Calculations on the reaction MoO2Cl2 → MoO2Cl* + Cl* at a full inhibitor layer of butanethiol (bound by BuSH → C4H9S* + ½ H2; 5.6 per nm²) on Cu(110) (clean surface) (1.08 nm² cell, gas at 10 Pa) with transition-state theory on optB88-vdW//r2SCAN+rVV10 (remark: not checked against measurements; from a constrained structure, not a true saddle; the inhibitors move aside, over an unknown barrier; the top may be a constrained point on the way into the layer; with estimated vibrations) yield an Arrhenius activation energy for reaction from the adsorbed state (400 °C) of 2.23 eV, a log10 of the rate constant from the adsorbed state in s⁻¹ at 400 °C of -4.5, a log10 of the reverse rate constant in s⁻¹ at 400 °C of -0.1 and a log10 of the forward rate per site in s⁻¹ at 400 °C, ignoring the reverse reaction of -14.1.
Calculations on the reaction Y(MeCp)3 → C18H20Y* + H* (by C-H scission; Y(MeCp)3 = tris(methylcyclopentadienyl)yttrium) on W(110) (clean surface) (1.13 nm² cell, gas at 10 Pa) with transition-state theory on optB88-vdW//r2SCAN+rVV10 (remark: r2SCAN+rVV10 missed its lab check on sticking probabilities; crowded by its periodic images; the adsorbed molecule has a nearly broken bond) yield an Arrhenius activation energy for reaction from the adsorbed state (250 °C) of 0.10 eV and a log10 of the rate constant from the adsorbed state in s⁻¹ at 250 °C of 12.4.
Calculations on the reaction Ru(EtCp)2 → C14H17Ru* + H* (by C-H scission; Ru(EtCp)2 = bis(ethylcyclopentadienyl)ruthenium) at a full inhibitor layer of butylsilane (bound by SiH3(nBu) → SiC4H10* + H2; 6.3 per nm²), less one molecule per cell, on Ru(0001) (clean surface) (1.57 nm² cell, gas at 10 Pa) with transition-state theory on optB88-vdW//r2SCAN+rVV10 (remark: not checked against measurements; from a constrained structure, not a true saddle; the reference layer relaxed to a lower form; with estimated vibrations) yield an Arrhenius activation energy for reaction from the adsorbed state (250 °C) of 4.59 eV, a log10 of the rate constant from the adsorbed state in s⁻¹ at 250 °C of -31.4 and a log10 of the reaction probability per impingement at T = 250 °C of -42.4.
Calculations on the reaction [C8H17S]* + HfCp(NMe2)3 → NMe2* + [C8H17S]Hf(C5H5)(NMe2)2 (HfCp(NMe2)3 = (cyclopentadienyl)tris(dimethylamido)hafnium) at a full inhibitor layer of 1-octanethiol (bound by OctSH + OH* → C8H17S* + H2O; 4.2 per nm²), less one molecule per cell, on amorphous HfO₂ with 6.7 OH/nm² (1.19 nm² cell, gas at 10 Pa) with transition-state theory on r2SCAN+rVV10 (remark: not checked against measurements; from a constrained structure, not a true saddle; one patch of a glass that a learned potential made; with estimated vibrations) yield an Arrhenius activation energy for reaction from the adsorbed state (250 °C) of 1.26 eV, a log10 of the first-order pre-exponential factor for reaction of the adsorbed species in s⁻¹ at 250 °C of 8.1, a log10 of the rate constant from the adsorbed state in s⁻¹ at 250 °C of -4.0, a log10 of the reverse rate constant in s⁻¹ at 250 °C of 4.7 and a log10 of the reaction probability per impingement at T = 250 °C of -15.5.
With transition-state theory on rev-vdW-DF2//r2SCAN+rVV10, we obtain for the reaction Mo(cht)(CO)3 → Mo(cht)(CO)2* + CO* (Mo(cht)(CO)3 = tricarbonyl(cycloheptatriene)molybdenum) at a full inhibitor layer of acetylacetone (enol) (bound by Hacac → C5H7O2* + ½ H2; 3.4 per nm²) on clean (100) surface of TiN (1.78 nm² cell, gas at 10 Pa) (remark: not checked against measurements; from a constrained structure, not a true saddle; its electronic state is in doubt; with estimated vibrations) an Arrhenius activation energy for reaction from the adsorbed state (250 °C) of 4.50 eV and a log10 of the rate constant from the adsorbed state in s⁻¹ at 250 °C of -32.6.
Calculations on the reaction C3H8N* + H2 → NMe3 + H* at a full inhibitor layer of trimethylamine (bound by NMe3 → C3H8N* + ½ H2; 3.3 per nm²) on Mo(110) (clean surface) (1.54 nm² cell, gas at 10 Pa) with transition-state theory on optB88-vdW//r2SCAN+rVV10 (remark: r2SCAN+rVV10 missed its lab check on layers' densities and losses; the saddle may be that of another motion) yield an Arrhenius activation energy for reaction from the adsorbed state (250 °C) of 0.39 eV, a log10 of the rate constant from the adsorbed state in s⁻¹ at 250 °C of 7.9, a log10 of the reverse rate constant in s⁻¹ at 250 °C of 5.6 and a log10 of the reaction probability per impingement at T = 250 °C of -4.6.
With transition-state theory on r2SCAN+rVV10, we obtain for the reaction [C6H5O3P]H* + HfCl4 → [C6H5O3P]HfCl3* + HCl at a full inhibitor layer of phenylphosphonic acid (bound by PhPO3H2 + OH* → PC6H6O3* + H2O; 3.4 per nm²), less one molecule per cell, on amorphous SiO2 with 4.1 OH per nm² (1.45 nm² cell, gas at 10 Pa) (remark: not checked against measurements; from a constrained structure, not a true saddle; one patch of a glass that a learned potential made; the constraint may raise the top; the products lie above the transition state; the slab has a lower form; with estimated vibrations) an Arrhenius activation energy for reaction from the adsorbed state (250 °C) of 0.35 eV, a log10 of the first-order pre-exponential factor for reaction of the adsorbed species in s⁻¹ at 250 °C of 13.1, a log10 of the rate constant from the adsorbed state in s⁻¹ at 250 °C of 9.7 and a log10 of the reaction probability per impingement at T = 250 °C of 0.0.
Calculations on the reaction Ru(acac)3 → C15H20O6Ru* + H* (by C-H scission; Ru(acac)3 = tris(acetylacetonato)ruthenium) on Co(0001) (clean surface) (1.47 nm² cell, gas at 10 Pa) with transition-state theory on optB88-vdW//r2SCAN+rVV10 (remark: r2SCAN+rVV10 missed its lab check on sticking probabilities; a higher saddle may lie on the way; crowded by its periodic images; the adsorbed molecule has a nearly broken bond; with estimated vibrations) yield an Arrhenius activation energy for reaction from the adsorbed state (250 °C) of 1.02 eV and a log10 of the rate constant from the adsorbed state in s⁻¹ at 250 °C of 1.8.
Calculations on the reaction Hf(NMe2)4 → C8H23HfN4* + H* (by C-H scission; Hf(NMe2)4 = tetrakis(dimethylamido)hafnium) on pristine NiSi(010) in the Pnma setting, where b is the smallest lattice parameter (1.13 nm² cell, gas at 10 Pa) with transition-state theory on rev-vdW-DF2//r2SCAN+rVV10 (remark: this method missed its lab check on sticking probabilities; crowded by its periodic images; the slab has a lower form; with estimated vibrations) yield an Arrhenius activation energy for reaction from the adsorbed state (250 °C) of 1.19 eV, a log10 of the rate constant from the adsorbed state in s⁻¹ at 250 °C of 1.0, a log10 of the reverse rate constant in s⁻¹ at 250 °C of 9.1 and a log10 of the reaction probability per impingement at T = 250 °C of 0.0.
With transition-state theory on r2SCAN+rVV10, we obtain for the reaction O-H* + HfCl4 → O-HfCl3* + HCl at a full inhibitor layer of ethanol (bound by EtOH + OH* → C2H5O* + H2O; 5.6 per nm²), less one molecule per cell, on Cu₂O(100) with 5.6×10¹⁴ cm⁻² bridging OH (copper native oxide model) (1.43 nm² cell, gas at 10 Pa) (remark: not checked against measurements; with estimated vibrations) an Arrhenius activation energy for reaction from the adsorbed state (250 °C) of 0.86 eV, a log10 of the reverse rate constant in s⁻¹ at 250 °C of 10.1 and a log10 of the reaction probability per impingement at T = 250 °C of -2.8.
With transition-state theory on ωB97M-V//r2SCAN+rVV10, we obtain for the reaction N-H* + Hf(NMe2)4 → N-Hf(NMe2)3* + HNMe2 (Hf(NMe2)4 = tetrakis(dimethylamido)hafnium) at a full inhibitor layer of (dimethylamino)trimethylsilane (bound by SiMe3(NMe2) + H* → SiC3H9* + C2H7N; 2.5 per nm²) on amorphous Si₂N₂O surface model with NH₂, OH and NH groups at respective areal densities of 1.7, 3.4 and 3.4 nm⁻² (1.18 nm² cell, gas at 10 Pa) (remark: not checked against measurements; its edge-sharing tetrahedra may be unusually reactive; one patch of a glass that a learned potential made; the slab has a lower form; with estimated vibrations) an Arrhenius activation energy for reaction from the adsorbed state (250 °C) of 2.12 eV, a log10 of the rate constant from the adsorbed state in s⁻¹ at 250 °C of -14.4, a log10 of the reverse rate constant in s⁻¹ at 250 °C of 6.8 and a log10 of the reaction probability per impingement at T = 250 °C of -26.4.
Calculations on the reaction Mo(CO)6 → Mo(CO)5* + CO at a full inhibitor layer of trimethoxy(phenyl)silane (bound by SiPh(OMe)3 + H* → SiC8H11O2* + CH4O; 1.8 per nm²), less one molecule per cell, on amorphous Al₂O₃ with 7.2 OH/nm² (1.11 nm² cell, gas at 10 Pa) with transition-state theory on rev-vdW-DF2//r2SCAN+rVV10 (remark: not checked against measurements; one patch of a glass that a learned potential made; the slab has a lower form; with estimated vibrations) yield an Arrhenius activation energy for reaction from the adsorbed state (250 °C) of 1.26 eV, a log10 of the rate constant from the adsorbed state in s⁻¹ at 250 °C of 0.9, a log10 of the reverse rate constant in s⁻¹ at 250 °C of 8.0 and a log10 of the reaction probability per impingement at T = 250 °C of -10.6.